DFT-HSE06 gives an adsorbed Cl atom on free-standing monolayer 2H-WSe₂ under 2% biaxial compressive strain (remark: such values missed their lab check) a (+/0) charge transition level above the VBM of -0.23 eV, a (+/0) charge transition level below the CBM of 2.38 eV, a vacuum-referenced (+1/0) charge transition level of -5.63 eV, a (0/−) charge transition level above the VBM of 0.74 eV, a (0/−) charge transition level below the CBM of 1.41 eV and a vacuum-referenced (0/-1) charge transition level of -4.67 eV.

DFT-r2SCAN predicts that an O atom (bonded to 2 Ga and 1 Zn at 1.81 to 1.92 Å) in amorphous phase of In-Ga-Zn-O with 1:1:2 cation stoichiometry (pristine structure from quench run 8) (remark: such values missed their lab check; a learned potential made the glass) has a ¹⁷O quadrupole coupling constant (C_Q) of 3.56 MHz and a quadrupolar asymmetry parameter η_Q of 0.89.

DFT-r2SCAN predicts that an extra Rh atom in amorphous SnO2 (charge +3, mean over cells) (remark: a learned potential made the glass) has a Rh Bader charge, transition-state configuration of migration of 1.19 e, a net spin moment at the migration saddle point of 1 μB, a nearest-neighbor distance of Rh at the transition state of migration of 1.91 Å and a deformation energy of the glass at the diffusion transition state of 5.46 eV.

PBEsol on HSE06 geometries gives a B–Al defect pair (B(C)–Al(Si)) in 4H-carborundum (4H polytype, charge -1, spin 1/2, on the hexagonal site of Si and the quasi-cubic site of C, about Cs symmetry, nucleus: Al with 3 C at 1.96 Å and 1 B at 2.12 Å, part of the defect, 2.12 Å from the atom with the most spin) (remark: the isotropic part lacks core polarization) a ²⁷Al Fermi contact coupling A_iso of 59.4 MHz and a ²⁷Al dipolar hyperfine coupling b (A_∥ = a_iso + 2b) of 24.9 MHz.

DFT-r2SCAN gives a Ga atom (neighbours O at 1.84, 1.87 and 1.88 Å; H at 1.55 Å; nearest metal Zn at 3.04 Å; 1.55 Å from the defect) at interstitial H (charge -1; as H on metal; nearest metals Ga at 1.6 Å, Zn at 1.9 Å, Zn at 3.1 Å, In at 3.2 Å and In at 3.3 Å) in amorphous phase of In-Ga-Zn-O with 2:1:3 cation stoichiometry (remark: not checked against measurements; a learned potential made the glass; usually not the lowest form at this charge; includes a lasting rearrangement of the glass; without the cell's charged background, about 0.2 eV higher per unit of positive charge; with the core hole its sign may differ) a Ga 1s binding energy shift in the initial-state approximation, relative to the Ga mean in the pristine film of 0.00 eV and a defect-induced initial-state shift in the Ga 1s binding energy of the same atom of 0.16 eV.

DFT-r2SCAN gives an O atom (bonded to 1 In and 3 Zn; 3.43 Å from the defect) at interstitial H (charge +1; as a hydroxyl; nearest metals Zn at 2.3 Å, Zn at 2.4 Å, Zn at 2.8 Å, Zn at 2.8 Å and Zn at 2.8 Å) in amorphous In-Zn oxide (In:Zn = 1:5) (remark: not checked against measurements; a learned potential made the glass; without the cell's charged background, about 0.2 eV higher per unit of positive charge; with the core hole its sign may differ) an O 1s binding energy shift in the initial-state approximation, relative to the O mean in the pristine film of 0.12 eV and a defect-induced initial-state shift in the O 1s binding energy of the same atom of 0.03 eV.

RPBE on rescaled r2SCAN geometries predicts that S hopping between interstitial positions in ScAl [Pm3̄m] (remark: not checked against measurements; the whole cell distorts at a saddle, so it may depend much on the cell's size) has an E_m (3D diffusion, without ZPE) of 0.98 eV and an activation energy for three-dimensional migration including r2SCAN zero-point energy of 0.95 eV.

DFT-PBEsol predicts that monolayer MoSe₂ with an adsorbed In_5 cluster (before reaction with the surface) (remark: the same calculation in r2SCAN+rVV10 missed its lab check; a larger cell may hold a lower, longer shape) has a relative energy of the upright or heaped isomer with respect to the flat-lying isomer of -0.01 eV.

HSE06 on r2SCAN geometries gives a Zn atom (bonded to 4 O at 1.91 to 2.03 Å) in non-crystalline In-Zn oxide of metal composition In:Zn = 1:1 (pristine structure from quench run 5) (remark: such values missed their lab check; a learned potential made the glass) a nuclear quadrupole coupling constant C_Q of ⁶⁷Zn of 16.1 MHz.

rev-vdW-DF2 predicts that the band of the O-H stretch of weakly hydrogen-bonded OH bonded to Si (one mode per cell) at the reacting site after the step O-H* + SiH3(NiPr2) → O-SiH3* + HNiPr2 on amorphous SiO₂ with a surface OH density of 4.1 nm⁻² (simulation cell of 1.5 nm²) (remark: not checked against measurements; one small patch, and a learned potential made the glass; the product may have lower forms) has an IR intensity per cell from the dynamic dipole normal to the surface of 4.9 km/mol.

DFT-r2SCAN gives P on Si's site next to Ti on Hf's site in HfSiO4 [I41/amd] (in its lowest form at each charge) (remark: not checked against measurements) a (+/0) charge transition level above the VBM of 3.05 eV, a pressure coefficient of ε(+1/0) − E_V of 32 meV/GPa and a pressure derivative of the (+1/0) level depth below the conduction-band minimum of -7 meV/GPa.

LAK on r2SCAN geometries predicts that an O atom (bonded to 1 In and 2 Ga; 3.19 Å from the defect) at an O vacancy (charge 0; the missing O was bonded to 3 In and 1 Ga; nearest metals In at 1.7 Å, In at 2.0 Å, In at 2.4 Å, Ga at 2.4 Å and Ga at 3.4 Å) in amorphous In-Ga oxide (In:Ga = 1:1) (remark: such values missed their lab check; a learned potential made the glass) has a ¹⁷O quadrupole coupling constant (C_Q) of 4.85 MHz.

PBE0-D3(BJ)//ωB97X-D3(BJ) predicts that an intermediate of the gas-phase ligand exchange CuI + AlH(CH3)2 → CuH + Al(CH3)2I (singlet, with both the old and the new bonds) (remark: not checked against measurements) has a H_rel (298 K, separated reactants as zero) of -168.7 kJ mol⁻¹.

DFT-r2SCAN gives a Ga atom (bonded to 4 O; 2.60 Å from the defect) at interstitial H (charge -1; as a hydroxyl; nearest metals Ga at 2.4 Å, Ga at 2.5 Å, Ga at 2.6 Å, Ga at 2.6 Å and In at 2.8 Å) in amorphous In-Ga oxide (In:Ga = 1:2) (remark: not checked against measurements; a learned potential made the glass; metals trap two of the electrons, and in HSE06 such forms are almost never as stable as charge +1; includes a lasting rearrangement of the glass; without the cell's charged background, about 0.2 eV higher per unit of positive charge; with the core hole its sign may differ) a Ga 1s binding energy shift in the initial-state approximation, relative to the Ga mean in the pristine film of -0.04 eV and a defect-induced initial-state shift in the Ga 1s binding energy of the same atom of 0.02 eV.

TASK on r2SCAN geometries predicts that substitutionally Si-doped MgZnO₂ (Pmc21, 12.5% of Mg sites, 2.6×10²¹ cm⁻³) (atomically ordered alloy, neutral dopants on a regular lattice, r2SCAN cell of the dopant-free crystal, SOC off) (remark: the same calculation in HSE06 missed its lab check) has a rigid-band optical effective mass of the undoped host along the a axis at the same electron density of 0.712 m₀, a rigid-band optical effective mass of the undoped host along the b axis at the same electron density of 0.923 m₀ and a c-axis electron conductivity mass of the pristine host under equivalent rigid-band n-type doping of 0.691 m₀.

DFT-r2SCAN gives F migration by the vacancy mechanism in monoclinic ZrO2 [P21/c] (path: the lowest for long-range travel within one plane, on O's site, paired with a vacancy of O, charge +1) (remark: not checked against measurements) a migration barrier E_m of 2.44 eV.

DFT-PBEsol predicts that polar orthorhombic (Pca21) Hf0.5Zr0.5O2 with Na on 6.25% of the cation sites and compensating vacancies on 4.69% of the O sites (stress-free, one quasi-random Hf15Zr15Na2O61 cell) (remark: not checked against measurements) has an arithmetic mean of the Voigt and Reuss bulk moduli of 189 GPa and a Hill shear modulus, G_H of 81 GPa.

harmonic transition-state theory on r2SCAN+rVV10//rev-vdW-DF2 predicts that the reaction CHC* → CH* + C* on Si/Ti-terminated C54-TiSi2(131) (axes a < b < c) (remark: the same calculation in rev-vdW-DF2 missed its lab check on barriers) has a base-10 logarithm of the forward reaction rate constant in s⁻¹ at 200 °C of -1.7, a base-10 logarithm of the forward reaction rate constant in s⁻¹ at 300 °C of 0.9 and a base-10 logarithm of the forward reaction rate constant in s⁻¹ at 400 °C of 2.7.

DFT-PBEsol gives monoclinic (P21/c) HfO2 with Er on 6.25% of the cation sites and compensating vacancies on 1.56% of the O sites (clamped to the polar phase's (111) plane at +2% biaxial strain, in its own lowest orientation, one quasi-random Hf30Er2O63 cell) (remark: not checked against measurements) an energy difference from the polar Pca2_1 film, E − E_film(Pca2_1) of -9.7 meV per formula unit.

DFT-r2SCAN gives Cu on B's site in cubic BAs [F-43m] (net spin 1 μB at charge -1 and 0 μB at charge -2) a mass-weighted structural difference ΔQ = (Σ m_i ΔR_i²)^½ between charge states -1 and -2 of 1.08 amu^½ Å and a largest single-atom relaxation between charge states -1 and -2 of 0.05 Å.

rev-vdW-DF2 on r2SCAN+rVV10 geometries gives the reaction Si-O + HBr → Si-Br + H-O of one molecule with one Si-O bond in fluorosilicate glass (SiOF) with 7% F (modelled as Si36F8O68) (at one 1.62 Å bond picked for a low transition state, with the attacked Si bonded to 1 F and 3 O, and the leaving O to 2 Si at an angle of 133° to the bond) (remark: barely checked against measurements; the glass is a bond-switching model; probably about 0.2 eV too low, to judge by coupled cluster on molecules) a barrier height ΔE‡ relative to the infinitely separated molecule and glass of 0.88 eV and an activation energy E_a from the lowest-energy pre-reaction state at the bond of 1.22 eV.

rev-vdW-DF2 gives the band of the C-H stretch of CH2 bonded to C and N (the 2nd highest in wavenumber of 4 such; 3 modes per cell) at the reacting site after the step Si-H* + Hf(NEt2)4 → Si-Hf(NEt2)3* + HNEt2 on H-terminated Si(100)-(2×1) (one H per dimer atom) (simulation cell of 1.2 nm²) (remark: not checked against measurements; the product may have lower forms) an IR intensity per cell from the dynamic dipole normal to the surface of 37 km/mol.

DFT-r2SCAN predicts that a N–Ge defect pair (N(O)–Ge(Y)) in cubic yttrium sesquioxide (charge 0, on the Y site with 6 O at 2.25 to 2.33 Å, atom: N with 1 Ge at 1.83 Å and 3 Y at 2.39 to 2.45 Å, part of the defect) has a ground-state partial charge on nitrogen from Bader analysis of -1.76 e.

DLPNO-CCSD(T)/CBS//B3LYP-D4 plus ωB97M-V/SMD solvation gives Si–O bond cleavage in Si(OH)F₂-OSiH₃ (a cluster model of SiO₂) by H₃PO₄ in aqueous solution (1 explicit waters beyond the reactants, c(etchant) = 1 mol/L, associative) (remark: this method missed its lab check) a Gibbs free energy of the reactant complex relative to the separated reactants at 25 °C of 20.6 kJ mol⁻¹, a relative free energy ΔG of the adduct IM1 at 25 °C (separated reactants taken as zero) of 37.0 kJ mol⁻¹, a Gibbs free energy change from the separated reactants to the second intermediate, an adduct, at 25 °C of 58.8 kJ mol⁻¹, a Gibbs energy ΔG of the Si–O bond-breaking transition state TS3 at 25 °C referenced to infinitely separated reactants of 59.3 kJ mol⁻¹ and a relative Gibbs energy of the post-reaction complex (25 °C, separated reactants as zero) of 37.4 kJ mol⁻¹.

LAK on r2SCAN geometries predicts that an O atom (bonded to 2 Ga and 1 Zn; 3.06 Å from the defect) at an O vacancy (charge 0; the missing O was bonded to 1 Ga and 3 Zn; nearest metals Zn at 1.5 Å, Ga at 1.7 Å, Zn at 2.2 Å, Zn at 2.2 Å and Zn at 3.3 Å) in non-crystalline Ga-Zn oxide of metal composition Ga:Zn = 1:2 (remark: such values missed their lab check; a learned potential made the glass) has a ¹⁷O quadrupole coupling constant (C_Q) of 3.60 MHz.

DFT-r2SCAN gives the recoil ejection of CuH from the surface of initially adsorbate-free Cu(111) slab with H added at an areal density of 4.6 nm⁻² (whole CuH group kicked away from the surface along its normal, ligands shared with neighbours included, 9 Cu-Cu, 1 Cu-H and 2 H-Cu surface bonds, Cu 0.91 Å below the topmost atom, 0.66 nm² slab cell at 0 K) a mean Cu-Cu anchoring bond length, pre-kick of 2.55 Å, an initial length of the Cu–H bond to the surface of 1.74 Å, a mean d_H-Cu to the surface prior to the kick of 1.72 Å, a d(Cu-H) within the group, prior to the kick of 1.74 Å, a total Bader charge of the group before recoil of -0.10 e and a net Bader charge of the kicked copper atom prior to recoil of 0.17 e.

PBEsol ΔSCF on r2SCAN+rVV10 geometries predicts that a C atom (bonded to 2 H, O and C) of intact adsorbed EtOH on AlN(0001) surface with three F atoms per four surface Al atoms (coverage = 1.00/nm2) (remark: not checked against measurements; the slab has an unscreened polarization field; a bond of the surface opens) has a C 1s core-level shift (CLS) vs. gas-phase EtOH C bonded to 2 H, O and C of 0.21 eV.

harmonic transition-state theory on rev-vdW-DF2 predicts that the dissociation of adsorbed HCHO to adsorbed CH₂ and O on Mo(110) with 2.3 preadsorbed acetylacetonate ligands per nm² (1.75 nm² cell, acac: acetylacetonate) (remark: this method missed its lab check on clean surfaces' barriers; the layer rearranges into a lower form than its reference; the layer has a lower arrangement that the search missed) has a log10 k_b (s⁻¹ per site, unit coverages) at 300 °C of -6.7.

LAK with a full core hole on r2SCAN geometries predicts that an O atom (neighbours In at 2.00 Å (which has 4 O), In at 2.12 Å (6 O), In at 2.16 Å (6 O); 2.0 Å from the defect) at an O vacancy (charge +2; the missing O was bonded to 3 In and 1 Zn; nearest metals In at 2.0 Å, Zn at 2.4 Å, In at 2.5 Å, In at 2.6 Å and Zn at 3.2 Å) in non-crystalline In-Zn oxide of metal composition In:Zn = 2:1 (spectrum broadened by 1 eV, photon energies calibrated using the experimental ZnO peak) (remark: such values missed their lab check; a learned potential made the glass) has an oxygen K-edge XAS onset (0.25 Mb cross-section threshold) of 530.77 eV, an O K-edge XAS centroid (528–548 eV) of 538.17 eV, an energy of the 1st of 3 peaks in the oxygen K-edge X-ray absorption spectrum of 533.4 eV, an energy of the 2nd of 3 peaks in the O K-edge XANES of 536.6 eV and an O K-edge absorption peak energy (3rd of 3 peaks) of 538.6 eV.

ωB97M-V/SMD//B3LYP-D4 with 12 explicit outer waters gives the dissociation of [Cr(C₂O₄)(H₂O)₄]⁺ into [Cr(C₂O₄)(OH)(H₂O)₃] and H⁺ in aqueous solution (ligand, in any protonation state: oxalate) (remark: this method missed its lab check; the method's mean absolute error on like measurements is 1.6 log units) an acid dissociation constant (pKa) at 25 °C of 4.1 and a standard-state reaction Gibbs free energy (25 °C) of 23.3 kJ mol⁻¹.

HSE06 on r2SCAN geometries predicts that an In atom (bonded to 6 O; 3.60 Å from the defect) at an O vacancy holding one H (charge -1; as H on metal; the missing O was bonded to 4 Zn; nearest metals Zn at 1.6 Å, Zn at 1.6 Å, Zn at 1.8 Å, Zn at 2.1 Å and Zn at 3.3 Å) in non-crystalline In-Zn oxide of metal composition In:Zn = 1:2 (remark: such values missed their lab check, which had only other elements; a learned potential made the glass; it may ionize in a larger cell; metals trap two of the electrons, and in HSE06 such forms are almost never as stable as charge +1) has a ¹¹⁵In NQCC (C_Q) of -283 MHz.

PBEsol on HSE06 geometries predicts that Hg on the Si site in zinc blende Si₀.₅Ge₀.₅ (an ordered alloy, charge 0, spin 1, about C3v symmetry, nucleus: Si with 4 Ge at 2.40 Å, 5.97 Å from the atom with the most spin, mean of 6 alike) (remark: the ground state is unsure) has a local spin population from Voronoi analysis of 0.017 electrons.